Task: estimate the r²SCAN result for an O atom (bonded to 1 Ga and 2 Zn; 3.32 Å from the defect) at interstitial H (charge +1; as a hydroxyl; nearest metals Zn at 2.4 Å, Ga at 2.5 Å, In at 2.7 Å, In at 2.7 Å and In at 3.0 Å) in amorphous In-Ga-Zn oxide (In:Ga:Zn = 5:1:6) (remark: such values missed their lab check; a learned potential made the glass; includes a lasting rearrangement of the glass).
Answer: quadrupole coupling C_Q of ¹⁷O 4.68 MHz and field-gradient asymmetry η 0.82

Task: estimate the r²SCAN result for an O atom (bonded to 1 In and 3 Zn at 1.97 to 2.14 Å) in amorphous oxide with a metal composition of In:Ga:Zn = 1:1:4 (defect-free, quenched sample 6) (remark: such values missed their lab check; a learned potential made the glass).
Answer: quadrupole coupling C_Q of ¹⁷O -2.10 MHz and field-gradient asymmetry η 0.43